Computed values

theta-aluminum(III) oxide, N-for-O substitution, charge 0, spin 1/2, on the O site with 3 Al at a mean 1.79 Å, about Cs symmetry, nucleus: O with 3 Al at 1.75 to 1.87 Å, 2.85 Å from the atom with the most spin, mean of 2 alike by HSE06 hybrid DFT => oxygen-17 hyperfine interaction tensor eigenvalue closest to zero 0.11 MHz, ¹⁷O HFC principal value A$_{ii}$ (second largest in magnitude) 0.13 MHz, largest-magnitude principal value of the ¹⁷O hyperfine tensor -6.68 MHz, core-polarization contribution to the ¹⁷O isotropic hyperfine coupling constant 1.57 MHz